Simulation summary

aqueous In(OH)$_2$(H$_2$O)-PH$_2$ + OH⁻ reaction (In–P cleavage, InP cluster model), 3 further explicit waters, etchant at 1 mol/L, hydrolysis by PBE0-D3(BJ)/SMD//B3LYP-D4 (remark: this method missed its lab check; includes the metal's uptake of water; the metal may hold too few waters) -> Gibbs free energy of the reactant complex relative to the separated reactants at 25 °C -38.9 kJ mol⁻¹, relative Gibbs free energy of TS1 (In-O bond making, In-P bond breaking, 25 °C, separated reactants = 0) 78.5 kJ mol⁻¹, Gibbs energy of the intermediate relative to the separated reactants (with the bond broken and no new group other than water on the metal, 25 °C) 57.7 kJ/mol, ΔG of TS2 vs. separated reactants (H transfer, 25 °C) 58.8 kJ mol⁻¹, relative Gibbs energy of the post-reaction complex (25 °C, separated reactants as zero) 4.1 kJ mol⁻¹